## AlHYbZn (P4/nmm, #129)
r2SCAN results
enthalpy of formation: -0.46 eV/atom

## zincblende BP
r2SCAN results
enthalpy of formation: -0.48 eV/atom
measured: formation enthalpy -27.6 kcal/mol (cubic, 298 K)

## HoPd2Si2 (I4/mmm, #139)
r2SCAN results
enthalpy of formation: -0.97 eV/atom

## Ni8ScSn4Tm3 (Pm-3m, #221)
r2SCAN results
enthalpy of formation: -0.51 eV/atom